Calculated properties

PET-OMat-S+D3(BJ) (machine-learned potential) predicts that Mo4Te3S5 (Cm) has a ΔEf of -0.73 eV/atom.
PBE predicts that ε-AuSn2 has a ΔEf of -0.14 eV/atom. When it is measured, the formation enthalpy is -42.5 kJ/mol (ε, orthorhombic).
r2SCAN gives Ba2MoO8W (I-4, #82) a ΔEf of -2.84 eV/atom.
PET-OMAD-S (machine-learned potential) gives S5SeZn6 (P-4m2, #115) a ΔEf of -0.80 eV/atom.
r2SCAN+rVV10 gives Bi2ScSbS3Te3 (Cm) (remark: doubtful: it includes the strain energy of another functional's geometry) a ΔEf of -0.66 eV/atom.
PBE gives B3C2Hf2Nb4 (C2, #5) a ΔEf of -0.64 eV/atom.
MACE-MPA-0 (machine-learned potential) predicts that NaNbS2 (P63/mmc, #194) has a ΔEf of -1.24 eV/atom.
r2SCAN+D3(BJ)+SOC gives a two-dimensional crystal of GaInSe2 (P-3m1, #164) (1-layer-thick film) (remark: doubtful: it includes the strain energy of another functional's geometry) a ΔEf of -0.59 eV/atom.
LDA gives Hf2S3Se3Ti (P3m1, #156) (remark: doubtful: it includes the strain energy of another functional's geometry) a ΔEf of -1.42 eV/atom.
PBE gives GePt2Si (Pmn21, #31) (remark: doubtful: it includes the strain energy of another functional's geometry) a ΔEf of -0.55 eV/atom.
AM05 predicts that TiMo7 (Cmmm) (remark: doubtful: it includes the strain energy of another functional's geometry) has a ΔEf of -0.09 eV/atom.
PBEsol+D3(BJ) gives a two-dimensional crystal of BiO2S4Sb3 (remark: doubtful: it includes the strain energy of another functional's geometry) a ΔEf of -0.53 eV/atom.
LDA predicts that Cs2CdSe2O6 (R-3m) (remark: doubtful: it includes the strain energy of another functional's geometry) has a ΔEf of -1.50 eV/atom.
PET-OMAD-S (machine-learned potential) predicts that NbSi2Ti (Cmmm, #65) has a ΔEf of -0.50 eV/atom.
PBE+D3(BJ) predicts that diantimony trisulfide (Sb2S3) (R-3m, #166) has a ΔEf of -0.35 eV/atom. Measurements on Sb2S3 (Pnma) find a formation enthalpy of -141.8 kJ/mol (298 K).
PBE predicts that thortveitite (Sc2Si2O7) (C2/m) (remark: doubtful: it includes the strain energy of another functional's geometry) has a ΔEf of -3.17 eV/atom.
r2SCAN gives InTi (P-6m2, #187) (remark: doubtful: it includes the strain energy of another functional's geometry) a ΔEf of -0.12 eV/atom.
r2SCAN predicts that Ag2H4Pd (I4/mmm, #139) has a ΔEf of 0.16 eV/atom.
PET-OMat-S+D3(BJ) (machine-learned potential) predicts that AlGa3S6 (Cm, #8) has a ΔEf of -0.83 eV/atom.
r2SCAN gives CuMgO2 (Amm2, #38) a ΔEf of -1.76 eV/atom.
SCAN predicts that CCr6N3Ti2 (C2, #5) (remark: doubtful: it includes the strain energy of another functional's geometry) has a ΔEf of -0.47 eV/atom.
r2SCAN+D3(BJ)-ATM+SOC predicts that Ta2NbN3 (R32) has a ΔEf of -1.38 eV/atom.
PBE+D3(BJ) gives a two-dimensional crystal of Bi2Sb4Te9 (Cm, #8) (1-layer-thick film) a ΔEf of -0.07 eV/atom.
LDA predicts that Al3GaO6 (R3, #146) (remark: doubtful: it includes the strain energy of another functional's geometry) has a ΔEf of -3.17 eV/atom.
LDA gives In3P2Sb (P3m1) (remark: doubtful: it includes the strain energy of another functional's geometry) a ΔEf of -0.10 eV/atom.
r2SCAN gives F8LiNaSc2 (P2/m, #10) (remark: doubtful: it includes the strain energy of another functional's geometry) a ΔEf of -3.79 eV/atom.
SevenNet-0+D3(BJ) (machine-learned potential) predicts that Rb3PtO2 (P42/mnm) has a ΔEf of -1.01 eV/atom.
PBE gives hexagonal dipalladium silicide (remark: doubtful: it includes the strain energy of another functional's geometry) a ΔEf of -0.67 eV/atom. When it is measured, the formation enthalpy is -240.2 kJ/mol.
PBE predicts that SnC3Si8 (Cm) (remark: doubtful: it includes the strain energy of another functional's geometry) has a ΔEf of 0.18 eV/atom.
SCAN gives Al2As5GaIn2 (Pm, #6) (remark: doubtful: it includes the strain energy of another functional's geometry) a ΔEf of -0.43 eV/atom.
PBE+D3(BJ) gives a two-dimensional crystal of CdGeI4 (Pm, #6) (1-layer-thick film) a ΔEf of -0.68 eV/atom.
PBE gives MoSi6W2 (Immm, #71) a ΔEf of -0.39 eV/atom.